* cubic OsV [Pm-3m]: PBE bulk modulus K 286 GPa
* hexagonal actinium fluoride [P63/mmc]: DD-r2SCANH with spin-orbit coupling calculated bandgap energy 11.5 eV
* half-Heusler CuMgSb [F-43m]: PBE volumetric mass density 5.70 g/cc, E_compound − E_competing phases -66 meV atom⁻¹, crystal binding energy relative to isolated atoms 2.85 eV/atom, DOS at the Fermi level 0.15 per eV per atom
* tetragonal Cl4CoCs [I41/a]: r2SCAN+U mean atomic volume 34 Å3/atom
* rhombohedral Bi3LiMg3Sr [R3m]: HSEsol mean atomic volume 29 Å3/atom
* tetragonal neodymium oxychloride [P4/nmm]: PBE (remark: 4f moments left out) net magnetization 0.0 μ_B/atom
* monoclinic BrHO3 [Cc]: r2SCAN+D4 enthalpy of formation -0.1 eV/atom
* rhombohedral CdCsCu3F12 [R3m]: r2SCAN maximum magnetic moment on an individual atom 1.17 μB, μ_0M_s 0.00 T, lowest energy among non-FM spin configurations, referenced to FM -113 meV per magnetic atom
* tetragonal ClF2V [P42/mnm]: r2SCAN volumetric mass density 3.47 g/cc, E_compound − E_competing phases 38 meV atom⁻¹, crystal binding energy relative to isolated atoms 4.63 eV/atom
* LiIrGa2 [Fm-3m]: r2SCAN volumetric mass density 10.27 g/cc, E_compound − E_competing phases -9 meV atom⁻¹, crystal binding energy relative to isolated atoms 4.13 eV/atom, DOS at the Fermi level 0.36 per eV per atom
* rhombohedral BiO6Ra2Ta [R32]: HSE06 calculated minimum direct band gap 3.05 eV, volumetric mass density 9.47 g/cc, E_compound − E_competing phases 29 meV atom⁻¹
* KTiO(BO3) [P3]: r2SCAN net magnetization 0.0 μ_B/atom